DFT results

r²SCAN ΔSCF on r²SCAN+rVV10 geometries predicts that an O atom (in C5H8InO3; bonded to C and In; one of 2 alike) of the adsorbed product of the step O-In(acac)2* + H2O → O-In(OH)(acac)* + Hacac (earlier: In(acac)3 binds at O-H and loses acac as Hacac) on amorphous InGaZnO4 with a surface OH density of 6.9 nm⁻² (surface coverage 0.86 nm⁻²) (remark: not checked against measurements; one small patch, and a learned potential made the glass; the surface is metastable, as it has a lower form; the product may have lower forms) has a core-level O 1s binding-energy shift (relative to O bonded to C and In in gaseous In(acac)3) of -0.14 eV, an initial-state part of the O 1s shift (relative to O bonded to C and In in gaseous In(acac)3) of 0.71 eV and a final-state (screening) part of the O 1s shift (relative to O bonded to C and In in gaseous In(acac)3) of -0.85 eV.